[DFT-r2SCAN] Lu1 Os1 Pd1 [Pnma, orthorhombic]: enthalpy of formation = -0.38 eV/atom
[DFT-r2SCAN] Ba1 In2 Pt5 [Cmc21, orthorhombic]: enthalpy of formation = -0.61 eV/atom
[r2SCAN+U] θ-Al2O3 [C2/m, monoclinic]: enthalpy of formation = -3.38 eV/atom; vs measured: Al2O3 (α, R-3c): formation enthalpy = -399 kcal/mol (298 K)
[HSE06+D3] w-BN: enthalpy of formation = -1.36 eV/atom; vs measured: formation enthalpy = -262 kJ/mol (w-BN (wurtzitic), 298 K, derived from measured w-BN to h-BN transformation enthalpy, differential scanning calorimetry)
[DFT-r2SCAN] Sb5 Sn3 Ti1 [Pmmm, orthorhombic]: enthalpy of formation = -0.08 eV/atom
[DFT-r2SCAN] Co1 Mg1 Mo1 [Pc, monoclinic]: enthalpy of formation = 0.06 eV/atom
[DFT-r2SCAN] Hf1 Os1 [Pm-3m, cubic]: enthalpy of formation = -0.77 eV/atom; vs measured: formation enthalpy = -93.4 kJ/mol
[DFT-r2SCAN] C1 Mo1 [Amm2, orthorhombic]: enthalpy of formation = -0.14 eV/atom; vs measured: C1 Mo1 (simple hexagonal, P-6m2): formation enthalpy = -8.4 kJ/mol, or -0.0435 eV/atom (298 K)
[DFT-r2SCAN] rock-salt ScAs [Fm-3m]: enthalpy of formation = -1.59 eV/atom; vs measured: formation enthalpy = -65.2 kcal/mol, or -1.41 eV/atom (NaCl structure)
[DFT-r2SCAN] Al8 Mn3 Nb1 [Pmmm, orthorhombic], nonmagnetic calculation: enthalpy of formation = -0.11 eV/atom
[DFT-r2SCAN] Co5 Pd3 [R-3m, rhombohedral]: enthalpy of formation = 0.08 eV/atom
[r2SCAN+rVV10] InMoO3 [C2/m]: enthalpy of formation = -1.84 eV/atom
[r2SCAN+rVV10] Hf2SnO6 [Pca21]: enthalpy of formation = -3.20 eV/atom
[DFT-r2SCAN] Au1 Cu1 Ge1 [P4/nmm, tetragonal]: enthalpy of formation = 0.08 eV/atom
[DFT-r2SCAN] Ga3 In2 N5 [P21, monoclinic]: enthalpy of formation = -0.42 eV/atom
[DFT-PBEsol] Mn1 Ni3 [P63/mmc, hexagonal]: enthalpy of formation = -0.04 eV/atom
[r2SCANh] Ba12Lu5Bi9O42 [C2/m]: enthalpy of formation = -2.31 eV/atom
[DFT-r2SCAN] Co1 Nb1 Y1 [P4/nmm, tetragonal]: enthalpy of formation = -0.07 eV/atom
[r2SCAN+rVV10] Mo1 O7 Sb1 Y1 [P212121, orthorhombic]: enthalpy of formation = -2.35 eV/atom
[r2SCAN+rVV10] Pd1 Sc1 Te3 [P-6m2, hexagonal], nonmagnetic calculation: enthalpy of formation = -0.84 eV/atom
[r2SCAN+rVV10] Ag5 Bi1 S3 Se1 [P21, monoclinic]: enthalpy of formation = -0.20 eV/atom
[DFT-r2SCAN] F3 Sc1 [P-31c, trigonal]: enthalpy of formation = -4.24 eV/atom; vs measured: F3 Sc1 (Pm-3m): formation enthalpy = -1629.2 kJ/mol (298 K)
[DFT-r2SCAN] Sr3Au2O4 [Pnnm]: enthalpy of formation = -2.03 eV/atom
[r2SCAN+rVV10] YMgCH [Pnma, orthorhombic]: enthalpy of formation = -0.17 eV/atom